aqueous-phase [MoO(HO$_2$)(O$_2$)$_2$(H$_2$O)]−, roughly pentagonal bipyramidal, singlet, ligand bound by 5 O, protonated at O; ligand, in any protonation state: peroxide by B3LYP-D4/C-PCM with 12 explicit outer waters → Mo–O(ligand) distance (mean) 1.964 Å, ⟨r(Mo–O$_{oxo}$)⟩ 1.695 Å, average Mo–OH₂ bond length 2.415 Å, hydrogen-bond number N$_{HB}$ (donor: solute, acceptor: outer waters) 3, total number of HBs accepted from the outer solvating waters 8